formula & symmetry & case & functional & result & experiment \\
\hline
Ta3WC4 & P2/m, no. 10 & - & r2SCAN meta-GGA & ρ_calc 14.68 g/cm^3; avg. NN distance rNN 2.218 Å & - \\
AuLi5Cl6 & R3, no. 146 & - & GGA-PBE & ρ_calc 2.811 g/cm^3; avg. NN distance rNN 2.395 Å; cell length a 6.838 Å; lattice constant c 19.45 Å; mean bond length between the Li site and its 4 nearest neighbours 2.394 Å & - \\
ErAuH2F2 & R3m, no. 160 & - & PBE+D3(BJ) & ρ_calc 7.629 g/cm^3; avg. NN distance rNN 2.065 Å; cell length a 3.462 Å; lattice constant c 25.42 Å; mean bond length between the Er site and its 7 nearest neighbours 2.144 Å & - \\
SrVPb2 & I4/mmm, no. 139 & - & GGA-PBEsol & ρ_calc 8.215 g/cm^3; avg. NN distance rNN 2.981 Å; cell length a 4.362 Å; lattice constant c 23.50 Å; average distance from the Pb site to its first coordination shell 3.146 Å & - \\
cubic Laves phase ScAl2 & - & +4.5% biaxial strain parallel to (001) & GGA-PBEsol & ρ_calc 2.870 g/cm^3; avg. NN distance rNN 2.835 Å; shortest bond length from Sc to its first coordination sphere 3.104 Å; maximum first-shell Sc–neighbour separation r_max 3.340 Å; strain along the (001) plane normal -1.687 % & unstrained ScAl2 (Fd-3m): density = 3.017 g/cm³ (X-ray density) \\
AuInTeSe & R3m, no. 160 & - & r2SCAN meta-GGA & ρ_calc 8.773 g/cm^3; avg. NN distance rNN 2.838 Å; cell length a 4.121 Å; lattice constant c 20.01 Å; mean bond length between the In site and its 6 nearest neighbours 2.951 Å & - \\
Li6NBi & P-6m2, no. 187 & - & GGA-PBEsol & ρ_calc 3.666 g/cm^3; avg. NN distance rNN 2.255 Å; cell length a 4.313 Å; lattice constant c 7.439 Å; mean bond length between the Bi site and its 5 nearest neighbours 2.539 Å & - \\
Hf2Si3C4Ge & R3m, no. 160 & - & rev-vdW-DF2 & ρ_calc 6.825 g/cm^3; avg. NN distance rNN 2.004 Å; cell length a 3.192 Å; lattice constant c 46.49 Å; average distance from the Hf site to its first coordination shell 2.125 Å & - \\
CoMnP & P-62m & - & GGA-PBEsol & ρ_calc 7.389 g/cm^3; avg. NN distance rNN 2.245 Å; cell length a 5.769 Å; lattice constant c 3.389 Å; mean bond length between the Co site and its 4 nearest neighbours 2.214 Å & - \\
Ga2Sb2PAs3 & Cm, no. 8 & - & GGA-PBEsol & ρ_calc 5.613 g/cm^3; avg. NN distance rNN 2.507 Å; cell length a 15.35 Å; length of lattice vector b 3.990 Å; lattice constant c 6.906 Å; β angle of the conventional unit cell 116.7 deg & - \\
CdPbP2 & R3m & - & GGA-PBEsol & ρ_calc 5.986 g/cm^3; avg. NN distance rNN 2.545 Å; cell length a 4.233 Å; lattice constant c 20.47 Å; mean bond length between the Pb site and its 4 nearest neighbours 2.651 Å & - \\
SnPbTi2O6 & P4mm, no. 99 & - & GGA-PBE & ρ_calc 6.110 g/cm^3; avg. NN distance rNN 1.977 Å; cell length a 5.415 Å; lattice constant c 4.797 Å & - \\
TaPt2Se4Te2 & C2/m & - & GGA-PBEsol & ρ_calc 9.020 g/cm^3; avg. NN distance rNN 2.582 Å; cell length a 6.585 Å; length of lattice vector b 11.07 Å; β angle of the conventional unit cell 95.77 deg; mean bond length between the Ta site and its 6 nearest neighbours 2.645 Å & - \\
CuGaO2 & P3m1, no. 156 & - & GGA-PBE & ρ_calc 5.463 g/cm^3; avg. NN distance rNN 1.925 Å; cell length a 3.246 Å; lattice constant c 5.506 Å; mean bond length between the Cu site and its 4 nearest neighbours 2.079 Å & CuGaO2 (R-3m): density = 6.034 g/cm³ (X-ray) \\
NaLiGe4O6 & P-3m1 & - & GGA-PBE & ρ_calc 4.306 g/cm^3; avg. NN distance rNN 2.110 Å; cell length a 3.033 Å; lattice constant c 20.16 Å; mean bond length between the Ge site and its 6 nearest neighbours 2.317 Å & - \\
ScBN2 & P-6m2, no. 187 & - & rev-vdW-DF2 & ρ_calc 3.413 g/cm^3; avg. NN distance rNN 1.835 Å; cell length a 3.011 Å; lattice constant c 15.58 Å; mean bond length between the Sc site and its 3 nearest neighbours 1.901 Å & - \\